DFT results

[r²SCAN+rVV10] acetic acid adsorbed on α-cristobalite SiO2(101) with 4.9 Cl per nm², coverage 0.61 per nm², intact: min. d(H···Cl), H-bond with the adsorbed molecule's O-H as the donor = 2.51 angstrom, maximum change in C–O bond length upon adsorption = -0.012 angstrom, maximum change in O–H bond length upon adsorption = 0.004 angstrom, largest C-C bond length change, adsorbed minus free molecule = -0.002 angstrom